First-principles data

Q: What does PBEsol + Boltzmann transport with a constant mean free path give for face-centered cubic Tl (at the r2SCAN equilibrium geometry) (remark: the same calculation in r2SCAN missed its lab check; the lattice has imaginary phonons at 295 K in one or more functionals)?
A: The Hall carrier concentration nH at 295 K (from the magnitude of the mean RH) is 6.67 ×10²² cm⁻³ and the Hall mobility per nanometre of carrier mean free path (T = 295 K) is 1.16 cm2/V·s.

Q: What does r2SCAN ΔSCF on r2SCAN+rVV10 geometries give for a C atom (in C3H7Cl2Si; bonded to 2 H, C and Si) of reacted Si(nPr)Cl3 (split into C3H7Cl2Si (on O and Zr) and Cl (on Zr)) on hydroxylated monoclinic ZrO₂(-111) surface (4.5 bridging OH/nm²) (coverage 0.75 × 10¹⁴ cm⁻²) (remark: its lab check passed, but had no case like this; other products may be lower)?
A: The C 1s core-level binding energy (CLBE, from the surface's pre-adsorption vacuum level, aligned to one measured peak) is 288.52 eV.

Q: What does HSE06 on r2SCAN geometries give for an O atom (neighbours Ga at 1.81 Å (which has 3 O), Zn at 1.97 Å (4 O), Zn at 1.99 Å (4 O); 2.62 Å from the defect) at an O vacancy (charge +1; the missing O was bonded to 2 Ga and 1 Zn; nearest metals Ga at 1.8 Å, Ga at 1.8 Å, Zn at 2.2 Å, Ga at 3.2 Å and In at 3.4 Å) in amorphous InGaZnO4 of low density (5.24 g/cm³) (remark: not checked against measurements; a learned potential made the glass; this form is never the stable one in HSE06)?
A: The oxygen-17 isotropic hyperfine coupling (HFC) is -58.1 MHz, the ¹⁷O hyperfine principal value (smallest in magnitude) is -45.0 MHz, the ¹⁷O hyperfine principal value (intermediate in magnitude) is -45.7 MHz and the ¹⁷O hyperfine tensor eigenvalue of greatest magnitude is -83.5 MHz.

Task: estimate the DD-RSH-CAM result for Hf at the W position (HfW) in monoclinic WO₃ [P2₁/c, No. 14] (remark: this charge state isn't settled).
Answer: distance between Hf and its nearest neighbor O in the +2 charge state 1.90 Å, off-centre displacement of the Hf atom at charge +2 0.64 Å, distance between Hf and its nearest neighbor O in the +1 charge state 1.91 Å, off-centre displacement of the Hf atom at charge +1 0.46 Å, distance between Hf and its nearest neighbor O in the -2 charge state 1.93 Å and off-centre displacement of the Hf atom at charge -2 0.08 Å

Task: estimate the r2SCAN result for a Zn atom (bonded to 5 O; to 4 O without the defect; 3.47 Å from the defect) at interstitial H (charge -1; as a hydroxyl; nearest metals Ga at 2.3 Å, Zn at 2.4 Å, Ga at 2.7 Å, Ga at 2.8 Å and Zn at 2.9 Å) in gallium zinc oxide (amorphous, 1 Ga per 2 Zn) (remark: such values missed their lab check; a learned potential made the glass; metals trap two of the electrons, and in HSE06 such forms are almost never as stable as charge +1).
Answer: ⁶⁷Zn quadrupolar coupling constant C_Q -17.0 MHz and quadrupolar asymmetry parameter ηQ 0.70

Q: What does LDA give for rutile TiO₂ with 2 Al_Ti and 1 V_O per 16-f.u. cell (lowest arrangement found, (001) film at -2% biaxial strain, space group Fmm2, the ideal rutile cell's axes a ≤ b, single domain at 0 K and fixed strain) (remark: the same calculation in r2SCAN+rVV10 missed its lab check; the rutile cell can't hold a distortion that may lower it; functionals disagree over twofold along one direction; functionals disagree on whether it's polar; the cell is polar, so this may be a frozen ferroelectric's response; undoped rutile TiO2 comes out much too soft)?
A: The mean zero-frequency dielectric permittivity ε(0) is 134, the zero-frequency dielectric constant for E ⊥ film plane is 270, the static dielectric tensor component εaa is 65.7, the total (electronic + ionic) dielectric constant along b is 65.7 and the static k value in the c direction is 270.

Task: estimate the optB86b-vdW result for a bilayer of α-In2Se3-type In2S3 (fourfold side down) sliding from AbBcA BaAcB to AbBcA CbBaC stacking (sites lettered from the bottom, anions in capitals) (remark: not checked against measurements; a layer's own planes slip at some shifts, so it may keep its form only by symmetry).
Answer: a (constrained to the monolayer lattice constant aML) 3.882 Å

Task: estimate the r2SCAN+rVV10 result for the etch step HCl(g) → Cl (on 1 Ru) + H (on 1 O) (HCl splitting its H-Cl bond, starting over Ru and O) on Ru(0001), with a quarter layer of O in hcp hollows (2×2) (1.01 nm² cell) (remark: not checked against measurements; no saddle was found).
Answer: Ea from the initial state of the path 0.00 eV

Q: What does ωB97M(2)//PBE0-D3(BJ) give for the gas-phase reaction InCl3(NCMe) → InCl3 + MeCN (NCMe: acetonitrile) (remark: this method missed its lab check)?
A: The enthalpy of bond dissociation at 298 K is 89.8 kJ mol⁻¹.

Q: What does optB88-vdW//rev-vdW-DF2 give for H2O adsorbed on Si-terminated Mo3Si(110) (remark: the same calculation in rev-vdW-DF2 missed its lab check)?
A: The adsorption energy E_ads (negative = bound) is -0.60 eV.

Task: estimate the r2SCAN with a full core hole result for an O atom (of a hydroxyl; neighbours In at 2.13 Å (which has 6 O), In at 2.27 Å (6 O), In at 2.30 Å (6 O); H at 1.003 Å; 1.0 Å from the defect) at interstitial H (charge +1; as a hydroxyl; nearest metals In at 2.5 Å, In at 2.7 Å, In at 2.7 Å, In at 2.9 Å and In at 3.0 Å) in indium gallium oxide (amorphous, 3 In per 1 Ga) (1 eV broadening applied, energy calibrant: measured ZnO peak) (remark: such values missed their lab check; a learned potential made the glass; includes a lasting rearrangement of the glass).
Answer: X-ray absorption onset E_onset at the O K edge (0.25 Mb criterion) 533.51 eV, O K-edge XAS intensity-weighted average energy (IWAE, 528–548 eV) 539.15 eV, O K-edge XAS peak position (1st of 2 peaks) 535.3 eV and O K-edge photoabsorption peak location (no. 2 of 2) 539.5 eV

Q: What does transition-state theory on rev-vdW-DF2//r2SCAN+rVV10 (no better than guessing on published processes) give for the initial uptake of MoCl5 after the inhibitor aniline (100 Pa; a full layer wherever it stays) on bare Mo(110) versus AlN(0001), with NH2 on three in four of the top Al atoms and NH3 on the rest (precursor at 10 Pa) (remark: this method missed its lab check on sticking probabilities; first steps on ideal surfaces, not a film's selectivity; this approach missed its lab check on selectivity; uptake on AlN may be too low)?
A: The log10 of the relative uptake rate on Mo(110) versus AlN at 400 °C is 1.3 and the log10 of the relative uptake rate on Mo(110) versus AlN at 550 °C is 1.1.

Task: estimate the r2SCAN+rVV10 result for zinc blende AlN with B on 20.8% of the cation sites (stress-free, one quasi-random Al38B10N48 cell) (remark: not checked against measurements).
Answer: a-axis lattice parameter 4.220 Å

Q: What does r2SCAN-D4//ωB97X-D3(BJ) give for the gas-phase dissociative ionization e⁻ + Mo(NH2) → Mo + NH2⁺ + 2 e⁻ (remark: not checked against measurements; a structure keeps a stray imaginary mode)?
A: The minimum energy thermochemically required for the reaction at 0 K is 13.68 eV.

Task: estimate the r2SCAN+rVV10 on rescaled PBEsol geometries result for adsorbed Cl* on the (111) facet of cubic Cu [Fm-3m, No. 225] (close-packed A step (square microfacet), unreconstructed vicinal (557) surface, terrace width 12.4 Å, one Cl per 7.6 Å of step length) (remark: not checked against measurements).
Answer: step binding energy (most stable step site vs. most stable terrace site, positive if the step is favored) 0.31 eV, step energy change Δβ per unit length (Cl moved from terrace to step) -41 meV/Å, log₁₀(θ_step/θ_terrace) for the most favorable step and terrace sites in the dilute Boltzmann limit at 25 °C 5.2, log₁₀(θ_step/θ_terrace) for the most favorable step and terrace sites in the dilute Boltzmann limit at 200 °C 3.3 and log₁₀(θ_step/θ_terrace) for the most favorable step and terrace sites in the dilute Boltzmann limit at 400 °C 2.3

Task: estimate the rev-vdW-DF2 result for the reaction CH₂C(C)O* + O* → CHC(C)O* + OH* on the Rh(211) surface (remark: not checked against measurements).
Answer: ΔE_rxn (species adsorbed separately) -0.01 eV